[vdW-DF2] Zr2ZnAl, (100) slab, ~11 Å thick ({110} of the parent tetragonal lattice), outermost Al replaced by Ga: density of electronic states g(E) within roughly 0.2 eV on either side of the Fermi level = 0.991 states/eV per atom
[r2SCAN+D4] perovskite cesium calcium hydride (space group #221), neutral Ca vacancy defect, 40-atom supercell, referenced to the pure elements (remark: doubtful: it includes the strain energy of another functional's geometry): defect formation energy = 7.69 eV
[hybrid DFT (HSE06)] (11-20)-oriented Ti2InN surface (space group #166), 6.1 Å thick film (remark: doubtful: it includes the strain energy of another functional's geometry): surface energy γ = 1.78 J/m2
[DFT (r2SCAN)] TiNbCo6 (space group P-6m2), neutral Ti-on-Co antisite (site 1 of 2), 24-atom cell (remark: doubtful: the average over energy may be far from the value at the Fermi level itself, and can even change the other way): density of electronic states g(E) within roughly 0.4 eV on either side of the Fermi level = 0.947 states/eV per atom
[DFT (r2SCAN)] Au3AgSn3 (space group R-3): density of electronic states g(E) within roughly 0.4 eV on either side of the Fermi level = 0.339 states/eV per atom, modulus of rigidity (Hill average) = 11.22 GPa, E_VRH = 31.84 GPa, C11 = 97.71 GPa, C12 = 68.81 GPa, C13 = 39.06 GPa
[PET-MAD-S 1.6 (machine-learned potential)] (11-20)-oriented BeCdZnTe3 surface (space group #156), 4.3 Å thick film: surface energy γ = 0.23 J/m2
[DFT (r2SCAN)] (100)-oriented GdCu2Si2 surface (space group #139), 7.9 Å thick film: magnetic moment per atom = 1.49 μB per atom
[rev-vdW-DF2] Nb4TeS7 (space group P3m1): V/N = 20.1 Å³/atom
[DFT (PBEsol)] CuAg3Bi2O8 (space group #2): D_calc = 8.706 g/cc, average nearest-neighbor distance ⟨d_NN⟩ = 2.039 Å, unit-cell edge length a = 5.896 Å, b = 5.974 Å, c = 6.487 Å, mean bond length at the Cu site for 4-fold coordination = 1.882 Å
[hybrid DFT (HSE06)] InTe (space group Fm-3m), As substituting for In, 12.5% As (remark: doubtful: this method may have relaxed the cell to another structure than the given one): density of electronic states g(E) within roughly 0.4 eV on either side of the Fermi level = 0.382 states/eV per atom
[DFT (PBEsol)] ScCo2Al (space group Pm-3m): highest Γ-point phonon frequency of the simulation cell = 371.0 1/cm, ν_H = 0.273, polycrystalline longitudinal sound velocity = 6.645 km/s, isotropic aggregate V_S = 3.716 km/s, θ_D from elastic constants = 525.6 K
[r2SCAN+D4] Al7P2As5 (space group #119), neutral Al vacancy defect (site 1 of 4), 70-atom supercell, referenced to the pure elements (remark: doubtful: it includes the strain energy of another functional's geometry): defect formation energy = 4.68 eV
[DD-r2SCANH] Ga5AlAs5Sb (space group Cm), P substituting for Sb, 1 in 4: calculated widest band gap in the vicinity of the Fermi level = 1.493 eV, calculated energy separation between the highest filled and lowest empty states = 1.493 eV
[PET-OMat-S (machine-learned potential)] ScPtGe (space group #62), Au at the Pt position, 1/8 substitution: substitution energy E_sub = 1.07 eV
[DFT (PBEsol)] CuAuO2 (space group #194) (remark: doubtful): E_form = -0.37 eV/atom
[DFT (r2SCAN)] (0001)-oriented trigonal Na3InCl6 surface, 18.5 Å thick film: surface energy γ = 0.13 J/m2
[optB88-vdW] C15 ZrCo2 (space group Fd-3m): density of electronic states g(E) within roughly 0.4 eV on either side of the Fermi level = 1.241 states/eV per atom
[hybrid DFT (HSE06)] (11-20)-oriented SrNiGe2 surface (space group #166), 4.0 Å thick film: work function = 3.25 eV
[DFT (r2SCAN)] (10-10)-oriented Y2PdAs2 surface (space group #186), 11.0 Å thick film: surface energy γ = 1.55 J/m2
[DFT (PBEsol)] (001)-oriented IrAl2 surface (space group #63), 23.1 Å thick film: surface energy γ = 1.92 J/m2
[DFT (r2SCAN)] TaPt2Ni (space group #22): density of electronic states g(E) within roughly 0.4 eV on either side of the Fermi level = 0.436 states/eV per atom
[PET-MAD-S 1.6 (machine-learned potential)] TiNbMo4Ru2 (space group #166) (remark: without LO-TO splitting): highest optical phonon frequency at Γ = 291 1/cm
[r2SCAN+D3(BJ)-ATM] ordered In0.2Al0.8P (space group #119), Cd at the In position, 1/5 substitution (remark: doubtful: the moment doesn't fit the electron count, so bands are partly filled on this k-mesh): total spin magnetic moment of the cell = 0.834 μB, largest single-site spin moment (m_max) = 0.066 μB
[hybrid DFT (HSE06)] Tl3AsO4 (space group P63): E_form = -1.11 eV/atom